Computed values

FeCo₆Ge (P-6m2, hexagonal) was studied in r²SCAN, where its Fermi-level DOS projected onto Fe 3d orbitals (per eV per Fe atom) equals 0.61, its Fermi-level DOS projected onto Co 3d orbitals (per eV per Co atom) equals 1.12, its Fermi-level DOS projected onto Ge 4s orbitals (per eV per Ge atom) equals 0.044 and its Fermi-level DOS projected onto Ge 4p orbitals (per eV per Ge atom) equals 0.27.
Within r²SCAN, TiRh₃ (P6₃/mmc, hexagonal) is found to have a Fermi-level DOS projected onto Ti 3d orbitals (per eV per Ti atom) of 0.76 and a Fermi-level DOS projected onto Rh 4d orbitals (per eV per Rh atom) of 0.61.
Within r2SCAN+rVV10, AsTe (I4/mmm) is found to have a Fermi-level DOS projected onto As 4s orbitals (per eV per As atom) of 0.022, a Fermi-level DOS projected onto As 4p orbitals (per eV per As atom) of 0.24, a Fermi-level DOS projected onto Te 5s orbitals (per eV per Te atom) of 0.023 and a Fermi-level DOS projected onto Te 5p orbitals (per eV per Te atom) of 0.32.
Within r²SCAN, ordered Hf₀.₅Ti₀.₅Ru (Fm-3m, cubic) is found to have a Fermi-level DOS projected onto Hf 5d orbitals (per eV per Hf atom) of 0.11, a Fermi-level DOS projected onto Ti 3d orbitals (per eV per Ti atom) of 0.17 and a Fermi-level DOS projected onto Ru 4d orbitals (per eV per Ru atom) of 0.11.
Ba₆PdSb₂ (P-62m, hexagonal) was studied in r2SCAN+rVV10, where its Fermi-level DOS projected onto Ba 5d orbitals (per eV per Ba atom) equals 0.96, its Fermi-level DOS projected onto Pd 4d orbitals (per eV per Pd atom) equals 0.16, its Fermi-level DOS projected onto Sb 5s orbitals (per eV per Sb atom) equals 0.019 and its Fermi-level DOS projected onto Sb 5p orbitals (per eV per Sb atom) equals 0.16.
Within r²SCAN, ErCrB₄ (Pbam, orthorhombic) is found to have a Fermi-level DOS projected onto Er 5d orbitals (per eV per Er atom) of 0.071, a Fermi-level DOS projected onto Cr 3d orbitals (per eV per Cr atom) of 0.092 and a Fermi-level DOS projected onto B 2p orbitals (per eV per B atom) of 0.011.
Within r²SCAN, Cu₂Au₂Zn (C2/m, monoclinic) is found to have a Fermi-level DOS projected onto Cu 3d orbitals (per eV per Cu atom) of 0.10, a Fermi-level DOS projected onto Au 5d orbitals (per eV per Au atom) of 0.070 and a Fermi-level DOS projected onto Zn 3d orbitals (per eV per Zn atom) of 0.007.
Ti₂Mn₂Ir₂ZnAl (P-4m2, tetragonal) was studied in r²SCAN, where its Fermi-level DOS projected onto Ti 3d orbitals (per eV per Ti atom) equals 0.99, its Fermi-level DOS projected onto Mn 3d orbitals (per eV per Mn atom) equals 0.88, its Fermi-level DOS projected onto Ir 5d orbitals (per eV per Ir atom) equals 0.34, its Fermi-level DOS projected onto Zn 3d orbitals (per eV per Zn atom) equals 0.011 and its Fermi-level DOS projected onto Al 3p orbitals (per eV per Al atom) equals 0.30.
LaPd4B (P6/mmm) was studied in r²SCAN, where its Fermi-level DOS projected onto La 5d orbitals (per eV per La atom) equals 0.40, its Fermi-level DOS projected onto La 4f orbitals (per eV per La atom) equals 0.047, its Fermi-level DOS projected onto Pd 4d orbitals (per eV per Pd atom) equals 0.15 and its Fermi-level DOS projected onto B 2p orbitals (per eV per B atom) equals 0.29.
Within r²SCAN, CoNi (P-3m1, trigonal) is found to have a Fermi-level DOS projected onto Co 3d orbitals (per eV per Co atom) of 0.52 and a Fermi-level DOS projected onto Ni 3d orbitals (per eV per Ni atom) of 0.72.
Y₂Pt₄SnSi₃ (P-4m2, tetragonal) was studied in r²SCAN, where its Fermi-level DOS projected onto Y 4d orbitals (per eV per Y atom) equals 0.74, its Fermi-level DOS projected onto Pt 5d orbitals (per eV per Pt atom) equals 0.37, its Fermi-level DOS projected onto Sn 5s orbitals (per eV per Sn atom) equals 0.091, its Fermi-level DOS projected onto Sn 5p orbitals (per eV per Sn atom) equals 0.23 and its Fermi-level DOS projected onto Si 3p orbitals (per eV per Si atom) equals 0.38.
Within r²SCAN, MgAg₄Ga₃ (C2/m, monoclinic) is found to have a Fermi-level DOS projected onto Ag 4d orbitals (per eV per Ag atom) of 0.052, a Fermi-level DOS projected onto Ga 4s orbitals (per eV per Ga atom) of 0.10 and a Fermi-level DOS projected onto Ga 4p orbitals (per eV per Ga atom) of 0.38.
Within r²SCAN, Ni₂CuGa (Pmmn, orthorhombic) is found to have a Fermi-level DOS projected onto Ni 3d orbitals (per eV per Ni atom) of 0.51, a Fermi-level DOS projected onto Cu 3d orbitals (per eV per Cu atom) of 0.13, a Fermi-level DOS projected onto Ga 4s orbitals (per eV per Ga atom) of 0.045 and a Fermi-level DOS projected onto Ga 4p orbitals (per eV per Ga atom) of 0.30.
Within r²SCAN, YMg₂Ni₂ (I4/mmm, tetragonal) is found to have a Fermi-level DOS projected onto Y 4d orbitals (per eV per Y atom) of 0.83 and a Fermi-level DOS projected onto Ni 3d orbitals (per eV per Ni atom) of 0.48.
Within r²SCAN, Nb₃V₈Mo (P3m1, trigonal) is found to have a Fermi-level DOS projected onto Nb 4d orbitals (per eV per Nb atom) of 0.26, a Fermi-level DOS projected onto V 3d orbitals (per eV per V atom) of 0.66 and a Fermi-level DOS projected onto Mo 4d orbitals (per eV per Mo atom) of 0.29.
YMgPt₂Ga₄ (Amm2, orthorhombic) was studied in r²SCAN, where its Fermi-level DOS projected onto Y 4d orbitals (per eV per Y atom) equals 0.57, its Fermi-level DOS projected onto Pt 5d orbitals (per eV per Pt atom) equals 0.18, its Fermi-level DOS projected onto Ga 4s orbitals (per eV per Ga atom) equals 0.041 and its Fermi-level DOS projected onto Ga 4p orbitals (per eV per Ga atom) equals 0.31.